| crystal | case | functional | remark | result | measured |
|---|---|---|---|---|---|
| defect chalcopyrite zinc gallium telluride | - | PBE | - | lattice constant a 6.066 Å; lattice constant c 12.03 Å | a = 5.937, c = 11.87 Å (defect chalcopyrite, 298 K, structure type marked uncertain) |
| zinc-blende tin monocarbide | B(Sn) defect, 12.5% B doping | AM05 | doubtful | net spin moment of the cell 0.083 μB; largest spin moment on one atom 0.006 μB | - |